First-principles data

With RPBE//r2SCAN+rVV10, we obtain for the reaction 1/2 H2(g) → H(surface) on (11-20) face of 4H-SiC, initially bare, after uptake of 22.4 H per square nanometre (1.07 nm² surface cell) (remark: r2SCAN+rVV10 missed its lab check on metals; a rebuilt layer, which a real surface needn't reach) a mean energy of reaction for building up this coverage from zero of -0.67 eV and an average reaction energy from 18.7 per nm² to this coverage of 0.22 eV.